First-principles data

PO adsorbate on Al3Ta(110), Al-terminated | rev-vdW-DF2 | shortest bond from adsorbate O to surface Al 1.78 Å | shortest bond from adsorbate P to surface Al 2.35 Å | shortest bond from adsorbate P to surface Ta 2.63 Å | O-P bond length within the adsorbate 1.67 Å
EtOH adsorbed on bare NiAl(110), molecular adsorption, coverage 1.08 nm⁻² | r2SCAN+rVV10 | shortest bond from adsorbate O to surface Al 1.98 Å | largest change in C-O bond length on adsorption 0.034 Å
atomic O adsorbed on bare Al(111), coverage 0.91 per nm² | r2SCAN+rVV10 | shortest bond from adsorbate O to surface Al 1.84 Å
Hacac adsorbed on Al-terminated θ-CuAl2(001), Hacac: acetylacetone (enol) | rev-vdW-DF2 | shortest bond from adsorbate O to surface Al 1.84 Å | shortest bond from adsorbate C to surface Al 2.12 Å | longest C-C bond length within the adsorbate 1.52 Å | longest C-O bond length within the adsorbate 1.52 Å
atomic O adsorbed on Al-terminated γ-TiAl(110) | rev-vdW-DF2 | shortest bond from adsorbate O to surface Al 1.94 Å | shortest bond from adsorbate O to surface Ti 2.07 Å
H2O adsorbed on chlorinated α-Al2O3(0001), with 5.1 terminal Cl and 5.1 bridging OH per nm², coverage 0.73 per nm², intact | r2SCAN+rVV10 | shortest bond from adsorbate O to surface Al 1.99 Å | shortest hydrogen bond (O-H···Cl, from the adsorbate's H to the acceptor) 2.32 Å | largest change in O-H bond length on adsorption 0.018 Å
CH3O on Al/Ir-terminated IrAl(110) | rev-vdW-DF2 | shortest bond from adsorbate O to surface Al 2.00 Å | shortest bond from adsorbate O to surface Ir 2.27 Å | C-H bond length within the adsorbate 1.10 Å | C-O bond length within the adsorbate 1.45 Å
OH on Al/Co-terminated CoAl(110) | rev-vdW-DF2 | shortest bond from adsorbate O to surface Al 1.84 Å | shortest bond from adsorbate O to surface Co 2.06 Å | O-H bond length within the adsorbate 0.97 Å
H2O adsorbed on Al-terminated RuAl(100) precovered with 20.5 O per nm², 1.07 nm² of surface per periodic cell | rev-vdW-DF2 (remark: the surface itself rearranges; the layer has a lower arrangement that the search missed; may include a further rebuilding of the surface) | shortest bond from adsorbate O to surface Al 1.95 Å | longest O-H bond length within the adsorbate 1.03 Å
EtOH adsorbed on bare AlN(10-10), molecular adsorption, coverage 1.08 nm⁻² | r2SCAN+rVV10 (remark: at best metastable, as a reacted form is lower in r2SCAN+rVV10) | shortest bond from adsorbate O to surface Al 1.90 Å | largest change in C-O bond length on adsorption 0.037 Å | largest change in O-H bond length on adsorption 0.013 Å
O atom adsorbed on the Al/Rh-terminated (110) surface of RhAl | rev-vdW-DF2 | shortest bond from adsorbate O to surface Al 1.81 Å | shortest bond from adsorbate O to surface Rh 2.27 Å
COOH adsorbed on Al-terminated Al3Ti(110) | rev-vdW-DF2 | shortest bond from adsorbate O to surface Al 1.91 Å | shortest bond from adsorbate C to surface Al 2.06 Å | longest O-C bond length within the adsorbate 1.33 Å | O-H bond length within the adsorbate 0.98 Å
CH3C(O)CHC(CH2)O on Al/Sc-terminated Al3Sc(111) | rev-vdW-DF2 | shortest bond from adsorbate O to surface Al 1.92 Å | shortest bond from adsorbate O to surface Sc 2.16 Å | longest C-C bond length within the adsorbate 1.49 Å | longest C-O bond length within the adsorbate 1.41 Å